Computed values

Compound & Symmetry & System & Theory & Result \\
\hline
cubic In$_{2}$Au & Fm-3m & point defect Ni$_{\mathrm{In}}$, 1 in 16 & r²SCAN & unit cell dimension a 6.515 angstrom; mean dopant-site bond length (CN = 4) 2.779 angstrom; relative change in volume per atom -2.301 % \\
La6IrO12 & R-3 & - & r²SCAN & unit cell dimension a 10.31 angstrom; unit-cell edge length c 9.925 angstrom \\
monoclinic In$_{3}$Zn$_{8}$La$_{3}$ & C2/m & point defect Mg$_{\mathrm{In}}$ (8-fold site), 1 in 6 & r²SCAN & unit cell dimension a 14.42 angstrom; unit cell dimension b 9.609 angstrom; unit-cell edge length c 4.511 angstrom; mean dopant-site bond length (CN = 2) 2.668 angstrom; relative change in volume per atom -0.399 % \\
Pt2PdAu9 & P4/mmm & - & r²SCAN & unit cell dimension a 4.068 angstrom; unit-cell edge length c 12.23 angstrom \\
Pd9AgZn2 & P4/mmm & - & r²SCAN & unit cell dimension a 3.918 angstrom; unit-cell edge length c 11.57 angstrom \\
CrFe3Sb4 & P-3m1 & - & GGA-PBEsol & unit cell dimension a 3.939 angstrom; unit-cell edge length c 10.25 angstrom; density 8.514 g cm⁻³; average nearest-neighbor distance ⟨d$_{NN}$⟩ 2.547 angstrom; shortest interatomic contact 2.463 angstrom \\
orthorhombic Ga$_{5}$NiIr$_{6}$ & Immm & - & GGA-PBEsol & unit cell dimension a 4.233 angstrom; unit cell dimension b 6.000 angstrom; unit-cell edge length c 12.73 angstrom; density 16.03 g cm⁻³; average nearest-neighbor distance ⟨d$_{NN}$⟩ 2.580 angstrom; shortest interatomic contact 2.557 angstrom \\
orthorhombic MnCsO$_{4}$ & - & point defect Re$_{\mathrm{Mn}}$, 1 in 4 & HSE & unit cell dimension a 10.17 angstrom; unit cell dimension b 6.093 angstrom; unit-cell edge length c 8.154 angstrom; mean dopant-site bond length (CN = 4) 1.719 angstrom; relative change in volume per atom 3.222 % \\
Sn3Br2I4 & P-3m1 & In substituting for Sn (next to 3 Br and 3 I), 1 in 12 & rVV10 & unit cell dimension a 4.479 angstrom; unit-cell edge length c 20.20 angstrom; mean dopant-site bond length (CN = 6) 3.097 angstrom; relative change in volume per atom -0.413 % \\
triclinic SeS$_{2}$ & P1 & point defect Ga$_{\mathrm{Se}}$ (site 1 of 2), 1 in 12 & rVV10 & unit cell dimension a 4.429 angstrom; unit cell dimension b 6.314 angstrom; unit-cell edge length c 6.160 angstrom; mean dopant-site bond length (CN = 2) 2.518 angstrom; relative change in volume per atom -1.443 % \\
ZrTiNi2Ge4 & P4mm & Bi substituting for Ge (site 1 of 3), 1 in 16 & r²SCAN & unit cell dimension a 3.773 angstrom; unit-cell edge length c 8.820 angstrom; mean dopant-site bond length (CN = 4) 2.567 angstrom; relative change in volume per atom 2.417 % \\
theta-CuAl$_{2}$ & I4/mcm & point defect Na$_{\mathrm{Al}}$, 6.25% Na & r²SCAN & unit cell dimension a 6.007 angstrom; unit-cell edge length c 4.916 angstrom; mean dopant-site bond length (CN = 15) 3.016 angstrom; relative change in volume per atom 2.681 % \\
triclinic Ge$_{2}$SbS$_{3}$ & P-1 & - & r²SCAN+rVV10 & unit cell dimension a 3.559 angstrom; unit cell dimension b 7.518 angstrom; unit-cell edge length c 10.54 angstrom \\
orthorhombic Ga$_{2}$Hf$_{5}$Sb & Fmmm & - & r²SCAN & unit cell dimension a 10.12 angstrom; unit cell dimension b 10.12 angstrom; unit-cell edge length c 12.47 angstrom \\
B2 RuTi & Pm-3m & point defect Na$_{\mathrm{Ti}}$, 6.25% Na & r²SCAN & unit cell dimension a 3.070 angstrom; mean dopant-site bond length (CN = 8) 2.733 angstrom; relative change in volume per atom 0.345 % \\
tetragonal Au$_{3}$Pd$_{12}$Mn & P4/mmm & - & r²SCAN & unit cell dimension a 3.941 angstrom; unit-cell edge length c 15.86 angstrom \\